DFT results

Al8AsSb7 in P3m1, Sn substituting for Sb (site 2 of 7), 1 in 21 | HSE06 (remark: doubtful: it includes the strain energy of another functional's geometry) | energy of substitution 1.49 eV
Hf3PAs in Cmcm, orthorhombic | HSE06 | computed band-gap energy 0.00 eV
Pt2Ni3Al5(101) slab in P4/mmm, tetragonal, 11.6 Å film | PET-OMAD-S (machine-learned potential) | surface formation energy 2.08 J/m^2
RuSn(110) slab in Pm-3m, cubic, 18.1 Å film | r2SCAN+SOC (remark: doubtful) | work function φ 4.61 eV
Sb2Ga2STe3Se2 in Cm, monoclinic | optB88-vdW (remark: doubtful: it includes the strain energy of another functional's geometry) | Sb2Ga2SSe5–Sb2Ga2STe5 mixing energy (Cm endmembers as reference) 20.52 meV/atom
TiNbCAs in P-3m1, (11-20) surface, 8.1 Å film | optB88-vdW | near-Fermi-level density of states (DOS, window half-width ≈ 0.2 eV) 0.380 states/eV per atom
V2WSi6 in C222, orthorhombic, neutral W vacancy, 36-atom cell | LDA | near-Fermi-level density of states (DOS, window half-width ≈ 0.4 eV) 0.410 states/eV per atom
AsTeS2 in P1, triclinic | PET-OMat-S+D3(BJ) (machine-learned potential) (remark: doubtful: it relaxed to a cell whose proportions differ from the given one's by over 8%) | bulk modulus B 13 GPa
Sr2GeO4 in I4/mmm, tetragonal | GGA-PBEsol | mean atomic volume 12.9 Å^3/atom
Ta6CoSn2 in P31m, trigonal, neutral Ta-on-Sn antisite defect, 27-atom cell, from the pure elements | HSE06 (remark: doubtful: it includes the strain energy of another functional's geometry) | E_form 1.33 eV
Nb5Bi in Cmmm, (100) surface, 4.6 Å film | AM05 (remark: doubtful: it includes the strain energy of another functional's geometry) | surface formation energy 1.86 J/m^2
CaY3 in P-6m2, hexagonal, Sr dopant on an Y site (next to 12 Y), 1 in 27 | GGA-PBEsol | near-Fermi-level density of states (DOS, window half-width ≈ 0.4 eV) 1.661 states/eV per atom
TiMoN in P4/nmm | AM05 | near-Fermi-level density of states (DOS, window half-width ≈ 0.4 eV) 0.561 states/eV per atom
Cu3AsS4 in P-43m, V substituting for Cu, 1 in 12 | r²SCAN | energy of substitution -1.48 eV
Ti6Al2O(10-10) slab in P-3m1, trigonal, 9.9 Å film | SevenNet-0 (machine-learned potential) | surface formation energy 1.57 J/m^2
FeSb2O6 in P42/mnm, neutral O vacancy (site 1 of 2), 36-atom cell | r²SCAN | mean radial shift ⟨Δr⟩ of the defect's first neighbours (negative if inward) -0.043 Å | largest atomic shift in the host crystal 0.166 Å
ordered Na0.25Li0.75N3 in C2/m, monoclinic | r²SCAN | density 1.938 g/cm3 | mean nearest-neighbour distance 1.446 Å | lattice constant a 9.830 Å | lattice constant b 6.720 Å | cell parameter along the c axis 6.487 Å | lattice parameter β (conventional cell) 122.1 °
MoPd9Ag2 in P4/mmm, Pt substituting for Pd (site 1 of 4), 1 in 18 | r²SCAN | lattice constant a 3.932 Å | cell parameter along the c axis 11.86 Å | average distance from the impurity site to the 12 nearest atoms 2.740 Å | relative variation of the volume per atom 0.086 %
NiTi in Pnma, orthorhombic | mBEEF | near-Fermi-level density of states (DOS, window half-width ≈ 0.2 eV) 0.805 states/eV per atom
Y3Rh2PdIn3 in P-62m, hexagonal | SCAN+rVV10 (remark: doubtful: it includes the strain energy of another functional's geometry) | formation energy per atom -0.92 eV/atom
Sn4HgSe5 in C2/m, monoclinic | MACE-MPA-0 (machine-learned potential) | Hill shear modulus 6.66 GPa | Young's modulus (Voigt–Reuss–Hill average) 19.07 GPa | ν (Hill average) 0.432 | polycrystalline longitudinal sound velocity 2.898 km/s | aggregate shear-wave velocity VS 1.004 km/s | Debye temperature derived from elastic moduli 113.4 K
Sr4AsP3F4 in Cm, monoclinic | optB88-vdW (remark: doubtful: it includes the strain energy of another functional's geometry) | SrAsF–SrPF mixing energy (Cmcm endmembers as reference) 2.892 meV/atom
SrCaNiZn(11-20) slab in R3m, rhombohedral, 4.2 Å film | HISS | computed band-gap energy 0.00 eV
CaRhN(110) slab in P4/mmm, tetragonal, 7.5 Å film | HSE06 (remark: doubtful: it includes the strain energy of another functional's geometry) | surface formation energy 0.77 J/m^2